Calculations on Mn3FeO7(OH) (Pm) with DFT-r2SCAN yield a maximum magnetic moment on an individual atom of 3.79 Bohr magnetons, a net magnetization of 0.20 T and an energy advantage of parallel spin alignment over the best alternative arrangement of -70 meV per magnetic atom. With DFT-HSE06, we obtain for LiTlO (R-3m) a computed VBM–CBM gap of 1.94 eV. Calculations on Li6SnSi (R3m) with a learned potential, on a structure that the potential relaxed and DFT didn't yield a volume of the MLFF-optimized structure without DFT optimization of 15.94 Å³/atom, a MLFF formation energy E_form of the MLFF-optimised structure without DFT re-optimisation of -0.276 eV atom⁻¹ and a MLIP energy above competing phases (MLIP-relaxed structure, no DFT relaxation) of 79 meV/atom. With PBE+U, we obtain for PbFe2F6 (Fddd) a formation energy per atom of -2.60 eV atom⁻¹. Calculations on Cs2HfF6 (P-3m1) with HSEsol yield a formation energy per atom of -3.60 eV atom⁻¹. Calculations on RbAgCdTe2 (I-4m2) with DFT-PBEsol yield a net magnetic moment μ of 0.00 μB per atom. With DFT-r2SCAN, we obtain for U2W3Si4 (P21/c) a maximum magnetic moment on an individual atom of 1.92 Bohr magnetons, a net magnetization of 0.34 T, a spin polarization ratio at the Fermi energy (absolute value) of 28 % and an energy advantage of parallel spin alignment over the best alternative arrangement of 8 meV per magnetic atom. With r²SCAN+U+rVV10, we obtain for Rb2LiFeCl6 (Fm-3m) a maximum magnetic moment on an individual atom of 4.07 Bohr magnetons, a net magnetization of 0.00 T and an energy advantage of parallel spin alignment over the best alternative arrangement of -10.1 meV per magnetic atom. With r²SCAN+U, we obtain for alpha-Cu3V2O8 (P-1) (remark: the magnetic order is undecided) a maximum magnetic moment on an individual atom of 0.66 Bohr magnetons. Calculations on La4SbTe7 (P-4m2) with DFT-r2SCAN yield an atomic volume of 32.1 Å³/atom. Calculations on CoBe2B2 (Immm) with DFT-r2SCAN yield a shear elastic modulus of 97.2 GPa and a Young's modulus of elasticity of 252 GPa. Calculations on ErPt2Si (Pnma) with DFT-PBE yield an atomic volume of 17.4 Å³/atom. With r²SCAN+U, we obtain for LiFeSi2O6 (P21) a maximum magnetic moment on an individual atom of 3.78 Bohr magnetons, a net magnetization of 0.00 T and an energy advantage of parallel spin alignment over the best alternative arrangement of -83 meV per magnetic atom. With DFT-r2SCAN, we obtain for Ba2MgF6 (Fm-3m) a high-frequency dielectric constant ε_∞ (r2SCAN) of 2.41. With r²SCAN+rVV10, we obtain for TlGeBr3 (Pnma) an atomic volume of 29.7 Å³/atom. With PBEsol+DMFT at 600 K with a fixed double counting, paramagnetic, we obtain for Mn2BiSb (P-3m1) (double counting: fixed, kelvin: 600) a DMFT gap in the paramagnetic phase of 0.0 eV, a largest screened local moment along one axis from paramagnetic DMFT of 3.5 Bohr magnetons and a largest equal-time local moment along one axis in DMFT of 3.67 Bohr magnetons. With DFT-r2SCAN, we obtain for CuTi3S6 (R-3) an atomic volume of 17.7 Å³/atom. With DD-RSH-CAM, we obtain for MgS4 (C2) a computed VBM–CBM gap of 3.70 eV. With r²SCAN+U, we obtain for SrFeInO4 (R3m) an atomic volume of 14.7 Å³/atom. With DFT-PBE, we obtain for MnS3 (Im-3) a density of 4.06 g/cm³, a decomposition energy (negative if stable) of 126 meV/atom, an E_coh of 3.58 eV atom⁻¹ and a DOS at E_F of 0.29 per eV per atom. Calculations on CaMn2F6 (I4/mmm) with r²SCAN+U yield a formation energy per atom of -3.36 eV atom⁻¹. Calculations on KLiCd2BiSb (Amm2) with DFT-r2SCAN yield a density of 5.55 g/cm³ and an E_coh of 1.96 eV atom⁻¹. Calculations on LaGaN2 (I-42d) with HSEsol yield an atomic volume of 14.1 Å³/atom. Calculations on cubic perovskite RbPbF3 (Pm-3m) with DFT-r2SCAN yield a computed VBM–CBM gap of 3.36 eV.